DFT results

LDA (VWN) gives the B2 RuSc (110) surface (film thickness 13.4 Å) (remark: doubtful: it includes the strain energy of another functional's geometry) a surface energy of 2.18 J/m².

AM05 predicts that the (110) surface of rock-salt ScN [Fm-3m] (9.5 Å film) (remark: doubtful: it includes the strain energy of another functional's geometry) has a surface energy of 2.89 J/m².

revTPSS predicts that the cubic InN (110) surface [F-43m] (film thickness 3.5 Å) (remark: doubtful: it includes the strain energy of another functional's geometry) has a surface energy of 1.21 J/m².

PET-OMat-S (machine-learned potential) predicts that the rhombohedral Al3Ga2As3Sb2 (11-20) surface [R3m] (film thickness 6.2 Å) has a surface energy of 0.55 J/m².

PBE+D3 gives the CuPt-ordered AlGaAs2 (11-20) surface [R3m] (film thickness 8.1 Å) (remark: doubtful: it includes the strain energy of another functional's geometry) a surface energy of 0.81 J/m².

LDA gives the orthorhombic Ga2NbTi (110) surface [Pmmm] (film thickness 11.4 Å) a surface energy of 1.88 J/m².

r²SCAN gives the (001) surface of BaGeO3 [P212121] (12.8 Å film) a surface energy of 0.42 J/m².

RPBE gives the orthorhombic MnLaSi2 (001) surface [Cmcm] (film thickness 8.1 Å) (remark: doubtful: it includes the strain energy of another functional's geometry) a surface energy of 1.25 J/m².

PET-OMAD-S (machine-learned potential) gives the rhombohedral InAuSe2 (11-20) surface [R3m] (film thickness 6.5 Å) a surface energy of 0.21 J/m².

GGA-PBE predicts that the pyrite-type ZnS2 (001) surface (film thickness 9.0 Å) has a surface energy of 0.20 J/m².

PET-OMat-S (machine-learned potential) gives the monoclinic Mo3Ge2Si4 (001) surface [C2/m] (film thickness 18.6 Å) a surface energy of 1.65 J/m².

LDA predicts that the monoclinic V2MgO6 (110) surface [C2/m] (film thickness 6.5 Å) (remark: doubtful: it includes the strain energy of another functional's geometry) has a surface energy of 0.69 J/m².